| formula | system | method | remark | result |
|---|---|---|---|---|
| amorphous HfO2 with 6.7 OH per nm² | reaction O-H* + HfCl4 → O-HfCl3* + HCl at a full inhibitor layer of (dimethylamino)trimethylsilane (bound by SiMe3(NMe2) + H* → SiC3H9* + C2H7N; 2.5 per nm²), 1.19 nm² cell, gas at 10 Pa | transition-state theory on ωB97M-V//r2SCAN+rVV10 | not checked against measurements; one patch of a glass that a learned potential made; with estimated vibrations | log₁₀ of the net reaction rate per surface site (s⁻¹) at 150 °C, side reactions ignored 0.4; log₁₀ of the net reaction rate per surface site (s⁻¹) at 250 °C, side reactions ignored 2.6; log₁₀ of the net reaction rate per surface site (s⁻¹) at 350 °C, side reactions ignored 2.3 |
| clean Cu(111) surface | reaction BuNH2 → C4H10N* + H* (by N-H scission; BuNH2 = butylamine), 0.88 nm² cell, gas at 10 Pa | transition-state theory on r2SCAN+rVV10 | this method missed its lab check on sticking probabilities; assumes that the H is carried off | log₁₀ of the net reaction rate per surface site (s⁻¹) at 150 °C, side reactions ignored -3.7; log₁₀ of the net reaction rate per surface site (s⁻¹) at 250 °C, side reactions ignored -2.4; log₁₀ of the net reaction rate per surface site (s⁻¹) at 350 °C, side reactions ignored -1.9; log₁₀ of the net reaction rate per surface site (s⁻¹) at 450 °C, side reactions ignored -1.6 |
| clean W(110) surface | reaction HfCpCl3 → Hf(C5H5)Cl2* + Cl* (HfCpCl3 = trichloro(cyclopentadienyl)hafnium) at a full inhibitor layer of butanethiol (bound by BuSH → C4H9* + S* + ½ H2; 2.7 per nm²), less one molecule per cell,, 1.48 nm² cell, gas at 10 Pa | transition-state theory on r2SCAN+rVV10 | not checked against measurements; the product can fall back, so it assumes a further step that takes 1 s; with estimated vibrations | log₁₀ of the net reaction rate per surface site (s⁻¹) at 150 °C, side reactions ignored 0.7; log₁₀ of the net reaction rate per surface site (s⁻¹) at 250 °C, side reactions ignored 0.6; log₁₀ of the net reaction rate per surface site (s⁻¹) at 350 °C, side reactions ignored 0.0 |
| bare Ru(0001) | reaction HfCp2Cl2 → C10H9Cl2Hf* + H* (by C-H scission; HfCp2Cl2 = dichlorobis(cyclopentadienyl)hafnium) at a full inhibitor layer of butanethiol (bound by BuSH → C4H9S* + ½ H2; 5.7 per nm²), 1.57 nm² cell, gas at 10 Pa | transition-state theory on r2SCAN+rVV10 | not checked against measurements; a surface atom is drawn up, over an unknown barrier; from a constrained structure, not a true saddle; the final products' energy is unknown; the inhibitors move aside, over an unknown barrier; with estimated vibrations | log₁₀ of the net reaction rate per surface site (s⁻¹) at 150 °C, side reactions ignored -76.2; log₁₀ of the net reaction rate per surface site (s⁻¹) at 250 °C, side reactions ignored -62.0; log₁₀ of the net reaction rate per surface site (s⁻¹) at 350 °C, side reactions ignored -52.3 |
| β-Si₃N₄(0001) with 6.0 × 10¹⁴ cm⁻² OH and 6.0 × 10¹⁴ cm⁻² NH | reaction O-H* + Hf(NMe2)4 → O-Hf(NMe2)3* + HNMe2 (Hf(NMe2)4 = tetrakis(dimethylamido)hafnium) at a full inhibitor layer of bis(dimethylamino)dimethylsilane (bound by SiMe2(NMe2)2 + H* → SiC4H12N* + C2H7N; 2.0 per nm²), 1.50 nm² cell, gas at 10 Pa | transition-state theory on ωB97M-V//r2SCAN+rVV10 | not checked against measurements; a higher saddle may lie on the way; from a constrained structure, not a true saddle; the separated products may be too high; the slab has a lower form; with estimated vibrations | log₁₀ of the net reaction rate per surface site (s⁻¹) at 150 °C, side reactions ignored -22.3; log₁₀ of the net reaction rate per surface site (s⁻¹) at 250 °C, side reactions ignored -18.6; log₁₀ of the net reaction rate per surface site (s⁻¹) at 350 °C, side reactions ignored -16.0 |
| methylated amorphous SiO₂ with 2.8 Si-CH₃/nm² and 1.4 OH/nm² (model of SiOCH) | reaction O-[C5H10F3Si]* + Ru(EtCp)2 → O-Ru(EtCp)* + [C5H10F3Si]EtCp (Ru(EtCp)2 = bis(ethylcyclopentadienyl)ruthenium) at a full inhibitor layer of (dimethylamino)dimethyl(3,3,3-trifluoropropyl)silane (bound by SiMe2(C2H4CF3)(NMe2) + H* → SiC5H10F3* + C2H7N; 0.7 per nm²), 1.45 nm² cell, gas at 10 Pa | transition-state theory on r2SCAN+rVV10 | not checked against measurements; a higher saddle may lie on the way; from a constrained structure, not a true saddle; one patch of a glass that a learned potential made; the slab may have a lower form; with estimated vibrations | log₁₀ of the net reaction rate per surface site (s⁻¹) at 150 °C, side reactions ignored -39.5; log₁₀ of the net reaction rate per surface site (s⁻¹) at 250 °C, side reactions ignored -31.1; log₁₀ of the net reaction rate per surface site (s⁻¹) at 350 °C, side reactions ignored -25.5 |
| clean (100)-oriented TiN surface | reaction [C5HF6O2]* + Ru(tmm)(CO)3 → [C5HF6O2]Ru(tmm)(CO)2* + CO (Ru(tmm)(CO)3 = tricarbonyl(trimethylenemethane)ruthenium) at a full inhibitor layer of hexafluoroacetylacetone (enol) (bound by Hhfac → C5HO2F6* + ½ H2; 2.8 per nm²), less one molecule per cell,, 1.78 nm² cell, gas at 10 Pa | transition-state theory on r2SCAN+rVV10 | not checked against measurements; a structure isn't fully relaxed; from a constrained structure, not a true saddle; its electronic state is in doubt; the final products' energy is unknown; with estimated vibrations | log₁₀ of the net reaction rate per surface site (s⁻¹) at 150 °C, side reactions ignored -29.9; log₁₀ of the net reaction rate per surface site (s⁻¹) at 250 °C, side reactions ignored -24.6; log₁₀ of the net reaction rate per surface site (s⁻¹) at 350 °C, side reactions ignored -21.0 |
| amorphous TiO2 with 4.1 OH per nm², carrying the product of Mo(CO)6 → Mo(CO)5* + CO | reaction Mo(CO)5* + H2 → Mo(CO)4(H2)* + CO, 1.46 nm² cell, gas at 10 Pa | transition-state theory on optB88-vdW//r2SCAN+rVV10 | not checked against measurements; one patch of a glass that a learned potential made; the ligand could probably leave far faster unaided | log₁₀ of the net reaction rate per surface site (s⁻¹) at 150 °C, side reactions ignored -6.9; log₁₀ of the net reaction rate per surface site (s⁻¹) at 250 °C, side reactions ignored -4.3; log₁₀ of the net reaction rate per surface site (s⁻¹) at 350 °C, side reactions ignored -2.6; log₁₀ of the net reaction rate per surface site (s⁻¹) at 450 °C, side reactions ignored -1.4 |
| Cu₂O(100) with a bridging OH density of 5.6 nm⁻², as a model of the native oxide on Cu | reaction Si(nPr)(OMe)3 → Si(nPr)(OMe)2* + OMe* (Si(nPr)(OMe)3 = trimethoxy(propyl)silane), 1.43 nm² cell, gas at 10 Pa | transition-state theory on r2SCAN+rVV10 | this method missed its lab check on sticking probabilities; a lower path may exist; a product has no bond to the surface, and might desorb; the product can fall back, so it assumes a further step that takes 1 s; with estimated vibrations | log₁₀ of the net reaction rate per surface site (s⁻¹) at 150 °C, side reactions ignored -4.4; log₁₀ of the net reaction rate per surface site (s⁻¹) at 250 °C, side reactions ignored -6.0; log₁₀ of the net reaction rate per surface site (s⁻¹) at 350 °C, side reactions ignored -7.9; log₁₀ of the net reaction rate per surface site (s⁻¹) at 450 °C, side reactions ignored -9.2 |
| amorphous Al₂O₃ with 7.2 OH per 100 Å² of surface | reaction Mo(cht)(CO)3 → Mo(cht)(CO)2* + CO (Mo(cht)(CO)3 = tricarbonyl(cycloheptatriene)molybdenum) at a full inhibitor layer of ethanol (bound by EtOH + OH* → C2H5O* + H2O; 5.4 per nm²), less one molecule per cell,, 1.11 nm² cell, gas at 10 Pa | transition-state theory on ωB97M-V//r2SCAN+rVV10 | not checked against measurements; a spectator ligand has slipped on or left its metal; from a constrained structure, not a true saddle; one patch of a glass that a learned potential made; the separated products may be too high; the slab has a lower form; with estimated vibrations | log₁₀ of the net reaction rate per surface site (s⁻¹) at 150 °C, side reactions ignored -26.3; log₁₀ of the net reaction rate per surface site (s⁻¹) at 250 °C, side reactions ignored -21.7; log₁₀ of the net reaction rate per surface site (s⁻¹) at 350 °C, side reactions ignored -18.5 |
| bare (001) face of TiSi₂ in the C54 structure (Strukturbericht notation) | reaction HfCl4 → HfCl3* + Cl* at a full inhibitor layer of acetylacetone (enol) (bound by Hacac → C5H7O2* + H*; 2.6 per nm²), less one molecule per cell,, 1.57 nm² cell, gas at 10 Pa | transition-state theory on rev-vdW-DF2//r2SCAN+rVV10 | not checked against measurements; from a constrained structure, not a true saddle; the product can fall back, so it assumes a further step that takes 1 s; the slab has a lower form; with estimated vibrations | log₁₀ of the net reaction rate per surface site (s⁻¹) at 150 °C, side reactions ignored -2.8; log₁₀ of the net reaction rate per surface site (s⁻¹) at 250 °C, side reactions ignored -2.3; log₁₀ of the net reaction rate per surface site (s⁻¹) at 350 °C, side reactions ignored -1.9 |
| Si0.5Ge0.5(100)-(2×1), with one H on each dimer atom | reaction SiH4 → SiH3* + H* (opening one of the surface's Si-Ge bonds), 1.22 nm² cell, gas at 10 Pa | transition-state theory on ωB97M-V//r2SCAN+rVV10 | r2SCAN+rVV10 missed its lab check on sticking probabilities; one random arrangement of the alloy; with estimated vibrations | log₁₀ of the net reaction rate per surface site (s⁻¹) at 150 °C, side reactions ignored -20.9; log₁₀ of the net reaction rate per surface site (s⁻¹) at 250 °C, side reactions ignored -16.4; log₁₀ of the net reaction rate per surface site (s⁻¹) at 350 °C, side reactions ignored -13.3; log₁₀ of the net reaction rate per surface site (s⁻¹) at 450 °C, side reactions ignored -11.0 |
| wurtzite CoO(0001) with 5.7 bridging OH per nm² (a model of cobalt's native oxide) | reaction O-H* + Ru(dmbd)(CO)3 → O-Ru(CO)3(dmbd·H)* (Ru(dmbd)(CO)3 = tricarbonyl(2,3-dimethylbutadiene)ruthenium), 1.40 nm² cell, gas at 10 Pa | transition-state theory on optB88-vdW//r2SCAN+rVV10 | r2SCAN+rVV10 missed its lab check on sticking probabilities; a lower path may exist; the product can fall back, so it assumes a further step that takes 1 s; this method nearly closes the oxide's gap; with estimated vibrations | log₁₀ of the net reaction rate per surface site (s⁻¹) at 150 °C, side reactions ignored -11.8; log₁₀ of the net reaction rate per surface site (s⁻¹) at 250 °C, side reactions ignored -10.0; log₁₀ of the net reaction rate per surface site (s⁻¹) at 350 °C, side reactions ignored -8.9; log₁₀ of the net reaction rate per surface site (s⁻¹) at 450 °C, side reactions ignored -9.4 |